Calculations on gaseous InCl2(OSiH3)⁻ (doublet, anion of: dichloro(siloxo)indium) with ωB97X-D3(BJ) yield a In-Cl distance (center to ligand) of 2.435 Å, a In-O distance of 2.055 Å, a Cl-In-Cl angle of 109 degrees, a smallest Cl-In-O angle of 103 degrees and a largest Cl-In-O angle of 106 degrees.